| Crystal | System | Functional | Bond length averaged over the stretching bonds [Å] |
|---|---|---|---|
| α-cristobalite SiO2(101) with 4.9 single silanols per nm² | band of the antisymmetric C-H stretch of CH3 bonded to Si (6 modes per cell) at the reacting site before the step O-SiMe3* + SiCl4 → O-SiCl3* + SiMe3Cl (earlier: SiMe3(NMe2) binds at O-H and loses NMe2 as HNMe2), 1.6 nm² cell | HSE06-D3(BJ) | 1.094 |